First-principles data

| Compound | Space group | Case | Theory | Remark | Result |
|---|---|---|---|---|---|
| pristine molybdenum (110) substrate | - | C atom (bonded to H, C and 2 Co, and to 3 Mo of the surface) of intact adsorbed dicobalt hexacarbonyl tert-butylacetylene, adsorbed at an areal density of 0.65/nm² | r2SCAN+rVV10 | partly dissociated, with a bond stretched by over 18% | Δz above the uppermost heavy atom of the adsorbate-free surface 1.8 Å |
| bare Co(0001) | - | ordered monolayer of the thiol C11H22S (R-SH → RS* + ½ H2, R = undec-10-enyl), 5.44 molecules per nm², 2 per cell | rev-vdW-DF2 | - | no. of gauche bonds in tails 0 per cell; mean count of surface attachment bonds 2.5 per molecule; average adsorbate–substrate bond length d(S–Co) 2.25 Å |
| reaction HCl* + O* → OH* + Cl* on Si/Ti-terminated C54-TiSi2(131) (axes a < b < c) | - | - | harmonic transition-state theory on optB88-vdW//rev-vdW-DF2 | the same calculation in rev-vdW-DF2 missed its lab check on barriers; a reactant or product has no intact minimum | log₁₀(k_−1/s⁻¹), reverse step, per site with θ = 1 for each reacting adsorbate, T = 300 °C -2.9 |
| F-covered Ir(100) at a coverage of 0.9 F atoms/nm², starting from the clean surface | - | reaction HF(g) → F(surface) + 1/2 H2(g), A = 1.18 nm² per surface cell | RPBE//r2SCAN+rVV10 | r2SCAN+rVV10 missed its lab check | mean reaction energy between zero coverage and this coverage 0.35 eV |
| lone Zr ad-atom on Pt(111) | - | - | transition-state theory on PBEsol with r2SCAN+rVV10's prefactor | the same calculation in r2SCAN+rVV10 missed its lab check on barriers | single-path hopping rate in the most favorable direction at 25 °C 8.6e+08 s⁻¹; single-path hopping rate in the most favorable direction at 100 °C 4.4e+09 s⁻¹; single-path hopping rate in the most favorable direction at 250 °C 2.8e+10 s⁻¹; single-path hopping rate in the most favorable direction at 400 °C 7.9e+10 s⁻¹ |
| initially bare Ru(10-10), after adsorbing 1.1 Br per nm² | - | reaction 1/2 Br2(g) → Br(surface), 0.92 nm² cell | r2SCAN+rVV10 | this method missed its lab check; r2SCAN+rVV10's magnetism here may be an artefact | mean reaction energy between zero coverage and this coverage -2.69 eV |
| Pd(C2H4NO2)(H2O)2+ + C2H4NO2- = Pd(C2H4NO2)2 + 2 H2O (in aqueous solution) | - | ligand, in any protonation state: glycinate | PBE0-D3(BJ)/SMD//B3LYP-D4 with no outer waters | the same calculation in ωB97M-V/SMD missed its lab check; the method's mean absolute error on like measurements is 10.0 log units; a structure keeps a stray imaginary mode | decadic logarithm of the complexation constant at 25 °C 22.0 |
| cubic diamond (C) | - | interstitial H paired with a substitutional S dopant, charge -1, Cs symmetry, local vibrational mode: the 2nd highest of 3, a bend or wag of H across its bond to S | RPBE at r2SCAN's lattice | - | ω_harm 1959 1/cm |
| NbAl3 | I4/mmm | substitutional Mn on the Nb site | RPBE on r2SCAN geometries | not checked against measurements | defect formation energy of dissolved Mn, chemical potentials fixed by bulk Mn and bulk Nb 1.12 eV |
| ClF3 adsorbed on Si(111), with one Cl on each top Si atom | - | coverage 0.87 per nm², reacted: split into Cl (on Si), 2 × F (on Si) and SiFCl2 (with Cl2Si from the surface, unbound), 3 Cl-F bonds opened | rev-vdW-DF2//r2SCAN+rVV10 | not checked against measurements; other products may be lower | reactive chemisorption energy, gas-phase reference (negative = exothermic) -8.53 eV |
| rutile TiO2 | P42/mnm | Al on Ti's site, net spin 1 μB at charge 0 and 0 μB at charge -1 | DD-r2SCAN | depends on the cell's size; such values missed their lab check | effective phonon energy ħΩ in charge state 0, along the 0/-1 configuration coordinate 25 meV; reorganization energy in charge state -1, from the optimized geometry of charge state 0 1.44 eV; dimensionless Huang–Rhys coupling constant S for the defect relaxing in charge state -1 from its charge 0 geometry 45; effective phonon energy ħΩ in charge state -1, along the 0/-1 configuration coordinate 28 meV; luminescence band width at 0 K for capture of an electron by the defect with charge 0 0.53 eV |
| amorphous InZnO_x (In/Zn = 5/1) | - | In atom (bonded to 5 O; 3.86 Å from the defect) at an O vacancy holding two H (charge +2; as one H on metal and a hydroxyl; the missing O was bonded to 2 In and 1 Zn; nearest metals Zn at 1.8 Å, In at 2.2 Å, In at 2.5 Å, In at 3.4 Å and In at 3.4 Å) | r2SCAN | such values missed their lab check, which had only other elements; a learned potential made the glass | indium-115 quadrupolar coupling C_Q 205 MHz; asymmetry ηQ of the quadrupole coupling tensor 0.62 |
| clean copper (111) surface | - | reaction CCTBA → CO* + C11H10Co2O5* (dissociative adsorption), lateral cell area of 0.88 nm² | r2SCAN+rVV10 | - | R(Co-C) in the transition-state geometry, bond broken 2.26 Å; lower bound on the size of the imaginary frequency along the reaction coordinate at the TS 199 1/cm |
| m-ZrO2 | - | substitutional Nb on the Zr site paired with substitutional F on the O site, most stable geometry for each charge state | HSE06 | the pair may not be bound; not checked against measurements | lowest principal value of the defect elastic dipole, q = +2, Fermi energy at the valence-band maximum (expansion positive) -10.4 eV; P2 (principal elastic dipole components ordered P1 ≤ P2 ≤ P3, positive = expansive), q = +2, EF = E_VBM -1.7 eV; largest eigenvalue of the defect force-dipole tensor at charge +2, with the Fermi level at the valence band edge (positive when the defect expands the lattice) 2.2 eV |
| GaN(10-10), with one NH2 on each top Ga and one H on each top N, after adsorbing 8.1 HF per nm² | - | 0.99 nm² cell | RPBE//r2SCAN+rVV10 | - | change in vacuum level on surface modification, aligned to the potential in the slab interior -0.88 eV |
| GaAs | - | interstitial H paired with substitutional S on the As site, charge +1, spin 1/2, about C3v symmetry, nucleus: As with 4 Ga at 2.44 to 2.45 Å, 8.52 Å from the atom with the most spin, mean of 3 alike | PBEsol on HSE06 geometries | this charge is never the stable one; the isotropic part lacks core polarization; in a test radical the isotropic part was over 25% off the all-electron value | A_iso(⁷⁵As) 26.9 MHz; ⁷⁵As anisotropic hyperfine constant b (A∥ = a + 2b) 5.34 MHz |
| surface obtained by adding 4.4 O atoms per nm² to bare Al(110) | - | recoil ejection of O from the surface, outermost O atom with 2 O-Al bonds to the surface, 10.63 eV recoil along the outward surface normal, 0.90 nm² cell, 0 K, single trajectory | r2SCAN molecular dynamics | - | restoring force on O at 62.41 fs 0.65 eV/Å; restoring force on O at 79.08 fs 0.45 eV/Å; restoring force on O at 100.08 fs 0.30 eV/Å |
| gaseous AlMe2(CH2Ph) | - | name: (benzyl)dimethylaluminium | binary-encounter-Bethe (BEB) theory on G0W0 levels//ωB97X-D3(BJ) | not checked against measurements | total EI cross section (70 eV) 27.1 Å²; total EI cross section (100 eV) 25.9 Å²; total EI cross section (200 eV) 20.1 Å²; total EI cross section (500 eV) 11.5 Å²; total EI cross section (1000 eV) 6.94 Å² |
| GaP | - | substitutional Hf on the Ga site, charge 0, spin 1/2, about D2 symmetry, nucleus: Hf with 4 P at 2.49 Å, part of the defect and with the most spin | PBEsol on HSE06 geometries | - | net spin within the atom's Voronoi cell 0.449 electrons |
| Q³ α-cristobalite SiO2(101) surface (4.9 SiOH nm⁻²) | - | loss peak (mostly the O-H stretch of weakly hydrogen-bonded OH bonded to Si; the lower in wavenumber of 2 such) in the infrared difference spectrum (after less before, reacting groups only, field normal to the surface, 20 cm-1 line width) of the step O-H* + MoCl5 → O-MoCl4* + HCl, A_cell = 1.6 nm² | r2SCAN+rVV10 | not checked against measurements; the product may have lower forms | decrease in IR intensity per cell (single-line equivalent, matched by peak height) 35 km/mol |
| amorphous multicomponent oxide with In, Ga and Zn cations in a mole ratio of 4:2:3 | - | O atom (bonded to 3 In; 3.51 Å from the defect) at an O vacancy holding one H (charge -1; as H on metal; the missing O was bonded to 3 In and 1 Zn; nearest metals In at 2.0 Å, In at 2.0 Å, Zn at 2.3 Å, In at 2.7 Å and Zn at 3.2 Å) | r2SCAN | not checked against measurements; a learned potential made the glass; it may ionize in a larger cell; metals trap two of the electrons, and in HSE06 such forms are almost never as stable as charge +1; without the cell's charged background, about 0.2 eV higher per unit of positive charge; with the core hole its sign may differ | O 1s binding energy shift in the initial-state approximation, relative to the O mean in the pristine film -0.49 eV; initial-state O 1s core-level binding energy shift relative to the same atom in the defect-free structure -0.04 eV |
| surface reaction HN(CH3)2_ads → CH3NHCH2_ads + H_ads on CoSi2(110), Co/Si termination | - | - | harmonic transition-state theory on r2SCAN+rVV10//rev-vdW-DF2 | the same calculation in rev-vdW-DF2 missed its lab check on barriers | log10 k_fwd (s⁻¹) at 200 °C 4.5; log10 k_fwd (s⁻¹) at 300 °C 5.9; log10 k_fwd (s⁻¹) at 400 °C 6.9; log₁₀(k_−1/s⁻¹), reverse step, per site with θ = 1 for each reacting adsorbate, T = 300 °C 3.6; log10 of the probability of reaction per surface impingement from the gas at 300 °C -0.4 |
| MoSSe/MoSSe bilayer (AbA BcB, bottom layer S-Mo-Se, top layer Se-Mo-S, both read upward) | - | 1 GPa out-of-plane compression, bottom-to-top site notation, anions capitalized | LDA | not checked against measurements | vertical distance between the nearest atomic planes of adjacent layers 2.989 Å; electrostatic potential difference (vacuum above minus vacuum below) -64.2 mV; rigid-layer shear (C) mode frequency 24.6 1/cm; rigid-layer breathing mode frequency 38.7 1/cm; ΔEVB at K (two highest valence bands) 80 meV; average electrostatic potential at the top-layer atoms relative to the bottom-layer atoms -58.8 mV |
| amorphous multicomponent oxide with In, Ga and Zn cations in a mole ratio of 4:1:1 | - | O atom (bonded to 1 In, 1 Ga and 2 Zn; 3.88 Å from the defect) at interstitial H (charge -1; as H on metal; nearest metals In at 1.8 Å, Zn at 2.0 Å, In at 2.6 Å, Ga at 3.0 Å and Ga at 3.2 Å) | r2SCAN | such values missed their lab check; a learned potential made the glass; usually not the lowest form at this charge | ¹⁷O quadrupole coupling constant (C_Q) 2.50 MHz; asymmetry ηQ of the quadrupole coupling tensor 0.79 |
| cleavage of SiHCl3* into SiHCl2* + Cl* on a δ-Ni2Si(100) slab (cell axes b < a < c) terminated by Ni and pre-covered by 13.4 Si per nm² | - | lateral cell area: 1.05 nm² | RPBE//rev-vdW-DF2 | - | Ea,app (from the gas-phase reactant) 0.94 eV |
| restructured a-Si3N4 bearing F and NH, with 5.2 HF nm⁻² adsorbed | - | A = 1.16 nm² per surface cell | r2SCAN+rVV10 | a rebuilt layer, which a real surface needn't reach; from a provisional projection; one patch of a glass that a learned potential made | average ICOHP of uncleaved silicon–nitrogen back bonds before the surface is modified (raised surface Si with 2 added F attached) -8.24 eV; mean ICOHP after surface treatment for the intact silicon–nitrogen back bonds of a lifted surface Si attached to 2 added F -9.09 eV |
| hydroxylated monoclinic HfO2(-111), with 2.3 terminal OH and 2.3 bridging OH per nm² | - | reaction O-H* + SiH3Me → O-SiH2Me* + H2 (first ligand exchange), 1.31 nm² cell | transition-state theory on rev-vdW-DF2//r2SCAN+rVV10 | r2SCAN+rVV10 missed its lab check on barriers | log10 reaction rate (s⁻¹ per free site, from the gas, 1 Torr, 100 °C) -2.3; log10 reaction rate (s⁻¹ per free site, from the gas, 1 Torr, 200 °C) -1.4; log10 reaction rate (s⁻¹ per free site, from the gas, 1 Torr, 300 °C) -0.8; log10 reaction rate (s⁻¹ per free site, from the gas, 1 Torr, 400 °C) -0.4; log10 of the rate constant (s⁻¹) for reaction from the adsorbed state at 100 °C 2.6; log10 of the rate constant (s⁻¹) for reaction from the adsorbed state at 200 °C 4.8 |
| post-reaction complex of the gas-phase protolysis Rh(CH3O)2F4 + CH3OH → Rh(CH3O)3F3 + HF | - | quartet PES | PW6B95-D3(BJ)//ωB97X-D3(BJ) | not checked against measurements | enthalpy relative to the separated reactants at 298 K -100.2 kJ mol⁻¹ |
| cubic Y2O3 | - | vacancy on the O sublattice paired with substitutional Si on the Y site, charge -1, C1 symmetry, local vibrational mode: the 2nd highest of 2 | PBEsol at r2SCAN's lattice | its lab check passed, but had no case like this | ω_harm 668 1/cm |
| a-Zn2SiO4 | - | reaction Si-O + NH3 → Si-NH2 + H-O of one molecule with one Si-O bond, for one 1.6 Å Si–O bond chosen for a low-energy transition state, attacked Si bonded to 4 O, leaving O bonded to 1 Si and 1 Zn with a bond angle of 109° | PBE0-D3(BJ) on r2SCAN+rVV10 geometries | a learned potential made the glass; leaves out any barrier to the bond's final parting | calculated zone-centre energy gap of the cell at the reaction's saddle point 4.47 eV |
| W | Im-3m | kink in a ledge lying along [1-11] on the (110) surface plane, kinked (13 11 -4) surface without reconstruction, kink separation 9.1 Å, terraces of width 9.3 Å, 11-coordinate tungsten atom counting bonds up to 3.28 Å | PBEsol | - | z − z_bulk (z along the outward normal of the vicinal surface) 0.00 Å; mean bond strain with respect to the bulk crystal -0.5 %; centre of the occupied d band (εd − EF) -2.58 eV |
| gaseous SbFBr | - | name: bromofluoroantimony | binary-encounter-Bethe (BEB) theory on G0W0 levels//ωB97X-D3(BJ) | not checked against measurements | Maxwellian-averaged ionization rate coefficient at an electron temperature of 2 eV 3.9e-16 m³/s; Maxwellian-averaged ionization rate coefficient at an electron temperature of 3 eV 2.8e-15 m³/s; Maxwellian-averaged ionization rate coefficient at an electron temperature of 5 eV 1.6e-14 m³/s; Maxwellian-averaged ionization rate coefficient at an electron temperature of 10 eV 7.6e-14 m³/s |